First-principles data

r²SCAN+rVV10 run on monoclinic Co2Al9 (101)/rhombohedral PdCoO2 (01-12) finished: work of separation per unit area = 2.66 J m-2, closest atomic contact across the interface = 1.80 Å, work function of Co2Al9 minus that of PdCoO2 = -0.78 eV
r²SCAN+rVV10 run on Ir (111)/YAlO3 (100) (orthorhombic perovskite type) (remark: this method failed a lab check: a work of adhesion's change between two substrates) finished: interface separation energy = 1.44 J m-2, W_adh (upper limit 2 × metal surface energy) = 1.44 J m-2, contact angle θ = 120 deg
r²SCAN+rVV10 run on tetragonal Hf3Ge2 (100)/tetragonal PrOI (001) (remark: this method failed a lab check: work of separation) finished: work of separation per unit area = 0.46 J m-2
r²SCAN+rVV10 run on orthorhombic SrGd2O4 (100)/rhombohedral BaNiF6 (11-20) finished: work of separation per unit area = 0.79 J m-2, closest atomic contact across the interface = 2.38 Å, interface dipole potential = -2.75 eV
r²SCAN+rVV10 run on rhombohedral TlSbTe2 (10-14)/tetragonal TeO2 (101) finished: work of separation per unit area = 0.44 J m-2, closest atomic contact across the interface = 2.56 Å, interface dipole potential = -0.10 eV
r²SCAN+rVV10 run on tetragonal ZnGeAs2 (101)/cubic InP (110) finished: work of separation per unit area = 0.89 J m-2, closest atomic contact across the interface = 2.26 Å, interface dipole potential = -0.08 eV
r²SCAN+rVV10 run on Pb (111)/Nb2O5 (111) (B-type pentoxide type) (remark: this method failed a lab check: a work of adhesion's change between two substrates) finished: interface separation energy = 0.41 J m-2, W_adh (upper limit 2 × metal surface energy) = 0.41 J m-2, contact angle θ = 97 deg
r²SCAN+rVV10 run on Fm-3m CoSi2(111) on Pbam Ru5Si3(010) finished: work of separation per unit area = 3.61 J m-2, closest atomic contact across the interface = 2.25 Å, work function of CoSi2 minus that of Ru5Si3 = 0.53 eV
r²SCAN+rVV10 run on CuAu (101)/N-ended Ta2N (0001) (ε-Fe2N type) finished: interface separation energy = 1.74 J m-2, W_adh (upper limit 2 × metal surface energy) = 1.74 J m-2, contact angle θ = 76 deg, equilibrium interface separation deq = 1.73 Å
r²SCAN+rVV10 run on tetragonal ZnSnAs2 (101)/hexagonal Si3N4 (11-20) finished: work of separation per unit area = 1.48 J m-2, closest atomic contact across the interface = 1.95 Å, interface dipole potential = -2.28 eV
r²SCAN+rVV10 run on Pbam Ti9Se2(100) on R-3m KDyS2(0001) (remark: this method failed a lab check: work of separation) finished: work of separation per unit area = 0.69 J m-2
r²SCAN+rVV10 run on In (101)/W2C (101) (ζ-Fe2N type) finished: interface separation energy = 2.45 J m-2, W_adh (upper limit 2 × metal surface energy) = 1.03 J m-2, contact angle θ = 0 deg, equilibrium interface separation deq = 2.00 Å